{"compound": "MoOI3 adsorbed on Si-terminated Mo3Si(110)", "method": "rev-vdW-DF2", "remark": "this method missed its lab check", "adsorption energy (negative if bound) [eV]": -4.22, "formation energy (against Mo(s), HI(g), H2O(g) and H2(g)) [eV]": -4.96}